r2SCAN run on La5FeAg2 (Pbam) finished: principal component of the electric field gradient at the iron site = 10.6 ×10²¹ V/m², quadrupole asymmetry parameter for iron = 0.17, principal component of the electric field gradient at the silver site = 5.10 ×10²¹ V/m², quadrupole asymmetry parameter for silver = 0.98
r2SCAN run on Li5CuF8 (R-3m) finished: principal component of the electric field gradient at the copper site = -0.111 ×10²¹ V/m², quadrupole asymmetry parameter for copper = 0.13, Cu quadrupolar coupling constant CQ (absolute value) = 0.592 MHz, highest Cu NQR frequency = 0.297 MHz
r2SCAN run on monoclinic PdNi8Fe2 (C2/m, no. 12) finished: principal component of the electric field gradient at the iron site = -0.15 ×10²¹ V/m², quadrupole asymmetry parameter for iron = 0.02, principal component of the electric field gradient at the palladium site = -0.72 ×10²¹ V/m², quadrupole asymmetry parameter for palladium = 0.21, Pd quadrupolar coupling constant CQ (absolute value) = 11.4 MHz, highest Pd NQR frequency = 3.40 MHz
r2SCAN run on rhombohedral PtPd3Ca2 (R-3m, no. 166) finished: principal component of the electric field gradient at the calcium site = 0.16 ×10²¹ V/m², quadrupole asymmetry parameter for calcium = 0.00, Ca quadrupolar coupling constant CQ (absolute value) = 0.154 MHz, highest Ca NQR frequency = 0.033 MHz, principal component of the electric field gradient at the palladium site = -10.8 ×10²¹ V/m², quadrupole asymmetry parameter for palladium = 0.10
r2SCAN run on La2Pd4ZnAl3 (P-4m2) finished: principal component of the electric field gradient at the lanthanum site = -3.69 ×10²¹ V/m², quadrupole asymmetry parameter for lanthanum = 0.08, La quadrupolar coupling constant CQ (absolute value) = 18.4 MHz, highest La NQR frequency = 3.93 MHz, principal component of the electric field gradient at the zinc site = 4.08 ×10²¹ V/m², quadrupole asymmetry parameter for zinc = 0.00
r2SCAN run on monoclinic Zn3Mg4Sb2O12 (C2/c, no. 15) finished: principal component of the electric field gradient at the antimony site = -6.90 ×10²¹ V/m², quadrupole asymmetry parameter for antimony = 0.32, Sb quadrupolar coupling constant CQ (absolute value) = 90.6 MHz, highest Sb NQR frequency = 26.7 MHz
r2SCAN run on Nb3Cr8Al (R3m) finished: principal component of the electric field gradient at the aluminum site = -0.16 ×10²¹ V/m², quadrupole asymmetry parameter for aluminum = 0.00, Al quadrupolar coupling constant CQ (absolute value) = 0.577 MHz, highest Al NQR frequency = 0.173 MHz
r2SCAN run on trigonal Nb6LuCsCl18 (P-31c, no. 163) finished: principal component of the electric field gradient at the cesium site = 3.43 ×10²¹ V/m², quadrupole asymmetry parameter for cesium = 0.00, Cs quadrupolar coupling constant CQ (absolute value) = 0.284 MHz, highest Cs NQR frequency = 0.061 MHz, principal component of the electric field gradient at the lutetium site = -2.15 ×10²¹ V/m², quadrupole asymmetry parameter for lutetium = 0.00
r2SCAN run on tetragonal Ga2PdRhLa (P4/nmm, no. 129) finished: principal component of the electric field gradient at the palladium site = -2.71 ×10²¹ V/m², quadrupole asymmetry parameter for palladium = 0.00, Pd quadrupolar coupling constant CQ (absolute value) = 43.2 MHz, highest Pd NQR frequency = 13.0 MHz
r2SCAN run on orthorhombic Cu2Sr2O5 (Ima2, no. 46) finished: principal component of the electric field gradient at the strontium site = -4.29 ×10²¹ V/m², quadrupole asymmetry parameter for strontium = 0.40, Sr quadrupolar coupling constant CQ (absolute value) = 31.6 MHz, highest Sr NQR frequency = 5.20 MHz
r2SCAN run on monoclinic GaCoNi2 (C2/m, no. 12) finished: principal component of the electric field gradient at the cobalt site = -3.06 ×10²¹ V/m², quadrupole asymmetry parameter for cobalt = 0.44, Co quadrupolar coupling constant CQ (absolute value) = 31.1 MHz, highest Co NQR frequency = 6.52 MHz, principal component of the electric field gradient at the gallium site = -1.32 ×10²¹ V/m², quadrupole asymmetry parameter for gallium = 0.05
r2SCAN+rVV10 run on monoclinic RuBrCl6 (C2/c, no. 15) finished: principal component of the electric field gradient at the ruthenium site = 10.3 ×10²¹ V/m², quadrupole asymmetry parameter for ruthenium = 0.28, Ru quadrupolar coupling constant CQ (absolute value) = 115 MHz, highest Ru NQR frequency = 34.0 MHz, principal component of the electric field gradient at the bromine site = 127 ×10²¹ V/m², quadrupole asymmetry parameter for bromine = 0.01
r2SCAN run on monoclinic Zn2MoO7Te (P21, no. 4) finished: principal component of the electric field gradient at the molybdenum site = 3.74 ×10²¹ V/m², quadrupole asymmetry parameter for molybdenum = 0.97, Mo quadrupolar coupling constant CQ (absolute value) = 1.99 MHz, highest Mo NQR frequency = 0.529 MHz, principal component of the electric field gradient at the tellurium site = -47.5 ×10²¹ V/m², quadrupole asymmetry parameter for tellurium = 0.10
r2SCAN run on tetragonal PtNi2Co (I-4m2, no. 119) finished: principal component of the electric field gradient at the cobalt site = -2.92 ×10²¹ V/m², quadrupole asymmetry parameter for cobalt = 0.00, Co quadrupolar coupling constant CQ (absolute value) = 29.7 MHz, highest Co NQR frequency = 6.36 MHz
r2SCAN run on Y3Pd2AgIn3 (P-62m) finished: principal component of the electric field gradient at the yttrium site = 3.54 ×10²¹ V/m², quadrupole asymmetry parameter for yttrium = 0.28, principal component of the electric field gradient at the palladium site = 15.6 ×10²¹ V/m², quadrupole asymmetry parameter for palladium = 0.00, Pd quadrupolar coupling constant CQ (absolute value) = 249 MHz, highest Pd NQR frequency = 74.7 MHz
r2SCAN run on orthorhombic Ga2BaO4 (Ama2, no. 40) finished: principal component of the electric field gradient at the barium site = 13.8 ×10²¹ V/m², quadrupole asymmetry parameter for barium = 0.13, Ba quadrupolar coupling constant CQ (absolute value) = 78.9 MHz, highest Ba NQR frequency = 39.6 MHz, principal component of the electric field gradient at the gallium site = 1.98 ×10²¹ V/m², quadrupole asymmetry parameter for gallium = 0.42